HfTi2AgN in P4/mmm by r²SCAN => log-log slope of magnetic moment versus volume 1.79, B 172 GPa